## Sr5Al2Sn5 (space group C2/m)
r²SCAN results
ρ × λ (worst axis): 176 ×10⁻¹⁶ Ω m²